DFT-PBEsol predicts that the (10-10) surface of AgAl in R-3m (4.2 Å film) has a surface energy γ of 1.1 J/m².
DFT-PBE gives a zincblende GaSb(110) slab (6.6 Å thick film) a surface energy γ of 0.5 J/m².